{"compound": "Lu4SrBa2O9", "space_group": "R3, #146", "method": "MACE-MPA-0 (machine-learned potential)", "elastic stiffness coefficient c44 [GPa]": 43.97, "ω_max(Γ) of the simulation cell [cm⁻¹]": 656.9, "energy relative to the composition-weighted average of Ba3Lu4O9 and Sr3Lu4O9 in their R3 forms [meV atom⁻¹]": -8.487, "polycrystalline Poisson's ratio ν (Hill average)": 0.285, "aggregate compressional wave velocity V_P [km/s]": 4.908, "transverse sound velocity v_t of the polycrystalline aggregate [km/s]": 2.690}
{"compound": "Cu3SbS4", "space_group": "Pmn2_1, #31", "system": "arsenic incorporated on the antimony sublattice, 1/4 substitution", "method": "r2SCAN+SOC", "remark": "doubtful: it includes the strain energy of another functional's geometry", "substitution energy E_sub [eV]": 0.2}
{"compound": "In2Ga4AsSb5", "space_group": "P3m1", "system": "Sn substituting for Sb (site 3 of 5), 1 in 15", "method": "r2SCAN+D3(BJ)-ATM", "remark": "doubtful", "substitution energy E_sub [eV]": 0.7}
{"compound": "ordered In0.5Al0.5As0.5Sb0.5", "space_group": "P3m1, #156", "system": "(11-20) surface plane, 8.6 Å thin film", "method": "DFT-r2SCAN", "CBM depth below vacuum [eV]": 3.8}
{"compound": "Ni3Ca2O8", "space_group": "C2/m, #12", "system": "(110) surface plane, 5.0 Å thin film", "method": "r2SCAN+rVV10", "ionisation energy [eV]": 5.3}
{"compound": "MgNaSb", "space_group": "P4/nmm, #129", "system": "(100) surface plane, 11.5 Å thin film", "method": "SevenNet-l3i5 (machine-learned potential)", "surface energy σ [J m⁻²]": 0.4}
{"compound": "Ag5Au7", "space_group": "C2/m, #12", "system": "palladium incorporated on the silver sublattice (next to 5 Ag and 7 Au), 1/15 substitution", "method": "DFT-r2SCAN", "electronic density of states near the Fermi level (within about 0.4 eV) [states/eV per atom]": 0.254}
{"compound": "Pd3Rb2S4", "space_group": "Fddd, #70", "system": "(010) surface plane, 5.4 Å thin film", "method": "DFT-r2SCAN", "mean NN distance [angstrom]": 2.459, "vertical distance between the film's topmost and bottommost nuclei [angstrom]": 4.752, "shortest interatomic distance d_min [angstrom]": 2.242}
{"compound": "ZrGeO4", "space_group": "I41/amd", "system": "S substituting for O, 1 in 24", "method": "DFT-HSE06", "a-axis length [angstrom]": 6.770, "lattice parameter c [angstrom]": 6.304, "⟨d_NN⟩ at the dopant site [angstrom]": 2.073, "volumetric strain based on volume per atom [%]": 2.797}
{"compound": "Sr2Ag2PBi", "space_group": "P3m1, #156", "system": "(11-20) surface plane, 9.3 Å thin film", "method": "PET-OMAD-S (machine-learned potential)", "surface energy σ [J m⁻²]": 0.6}
{"compound": "PtNa2I6", "space_group": "R-3, #148", "system": "atomically thin sheet, layer number N = 1", "method": "rev-vdW-DF2", "E_form [eV/atom]": -0.8}
{"compound": "Au8Ag", "space_group": "I4/mmm", "system": "(110) surface, 12.2 Å film", "method": "DFT (LDA)", "remark": "doubtful: it includes the strain energy of another functional's geometry", "surface energy σ [J m⁻²]": 1.6}
{"compound": "ordered In0.25Ga0.75P0.25Sb0.75", "space_group": "R3m, #160", "system": "tin incorporated on the gallium sublattice, 1/12 substitution", "method": "DFT-HSE06", "substitution energy E_sub [eV]": 1.2}
{"compound": "RhSbSe", "space_group": "P2_13, #198", "system": "tin incorporated on the antimony sublattice, 1/16 substitution", "method": "DFT-PBEsol", "remark": "doubtful", "substitution energy E_sub [eV]": 0.6}
{"compound": "HfBa2S2Se2", "space_group": "I4/mmm, #139", "system": "(100) surface plane, 7.4 Å thin film", "method": "DFT-HSE06", "ionisation energy [eV]": 4.7}
{"compound": "InIrO4", "space_group": "P2_1/c, #14", "system": "chlorine incorporated on the oxygen sublattice (next to 2 In and 1 Ir), 1/16 substitution", "method": "r2SCAN+rVV10", "electronic density of states near the Fermi level (within about 0.4 eV) [states/eV per atom]": 0.445}
{"compound": "ordered Ba0.5Sr0.25Ca0.25Se", "space_group": "P2/m, #10", "method": "DFT-r2SCAN", "a-axis length [angstrom]": 7.804, "b-axis length [angstrom]": 4.507, "lattice parameter c [angstrom]": 7.828}
{"compound": "SrCF", "space_group": "C2/m, #12", "system": "(010) surface plane, 4.1 Å thin film", "method": "DFT (LDA)", "CBM depth below vacuum [eV]": 1.5}
{"compound": "ordered Mg0.2Cd0.2Zn0.6Te", "space_group": "Cm, #8", "system": "(010) surface plane, 6.6 Å thin film", "method": "HISS+SOC", "calculated smallest direct gap [eV]": 2.811}
{"compound": "GaIn2N3", "space_group": "P-3m1, #164", "system": "(10-10) surface plane, 8.3 Å thin film", "method": "DFT-r2SCAN", "mean NN distance [angstrom]": 2.129, "vertical distance between the film's topmost and bottommost nuclei [angstrom]": 7.366, "shortest interatomic distance d_min [angstrom]": 1.930}
{"compound": "Ti2NaCl6", "space_group": "P-31m, #162", "system": "neutral vacant titanium site, 27-site supercell, all Δμ = 0 relative to the elemental phases", "method": "DFT-r2SCAN", "remark": "doubtful", "defect formation energy [eV]": 2.8}
{"compound": "ordered Sr2Sn0.5Si0.5O4", "space_group": "F222, #22", "method": "rigid-ion Morse (force field)", "cell volume per atom [A^3/atom]": 17}
{"compound": "Sc4SbTeSe2", "space_group": "P2/m", "method": "DFT-PBEsol", "compression modulus [GPa]": 80}
{"compound": "beta-V2O5", "method": "MS1", "hole effective mass m_h* harmonically averaged over directions [mₑ]": 2.881}
{"compound": "GaCrTaC", "space_group": "P-3m1, #164", "system": "germanium incorporated on the carbon sublattice (next to 6 Cr), 1/8 substitution", "method": "DFT-PBEsol", "electronic density of states near the Fermi level (within about 0.4 eV) [states/eV per atom]": 0.652, "spin polarization near the Fermi level [%]": 1.45, "total spin moment per cell [μB]": 0.744, "largest atomic spin magnetic moment [μB]": 0.366}
{"compound": "La4SiP2Se", "space_group": "P-1, #2", "method": "DFT-PBEsol", "cell volume per atom [A^3/atom]": 27}
{"compound": "Zr2Al3", "system": "(110) film, about 9 Å thick ({210} on the underlying cubic axes)", "method": "DFT-r2SCAN", "electronic density of states near the Fermi level (within about 0.2 eV) [states/eV per atom]": 0.688}
{"compound": "GaRhTa4", "space_group": "I422, #97", "method": "DFT-r2SCAN", "a-axis length [angstrom]": 6.333, "lattice parameter c [angstrom]": 5.057, "density ρ [g/cm3]": 14.68, "mean NN distance [angstrom]": 2.648, "mean Ga–neighbor distance (10 nearest neighbors) [angstrom]": 2.671}
{"compound": "ordered CdSnP0.5Sb1.5", "space_group": "C2, #5", "system": "lead incorporated on the tin sublattice, 1/8 substitution", "method": "r2SCAN+rVV10", "substitution energy E_sub [eV]": 0.5}
{"compound": "LuYO3", "space_group": "R3c, #161", "system": "neutral vacant lutetium site, 30-site supercell", "method": "MS1", "total spin moment per cell [μB]": 3, "largest atomic spin magnetic moment [μB]": 0.652}
{"compound": "Ti2PdZn", "space_group": "I4/mmm", "system": "(100) surface, 3.8 Å film", "method": "DFT-r2SCAN", "mean NN distance [angstrom]": 2.585, "vertical distance between the film's topmost and bottommost nuclei [angstrom]": 2.303, "shortest interatomic distance d_min [angstrom]": 2.556}
{"compound": "NbTa8", "space_group": "I4/mmm, #139", "method": "DFT-HSE06", "remark": "doubtful: it includes the strain energy of another functional's geometry", "E_form [eV/atom]": 0.0}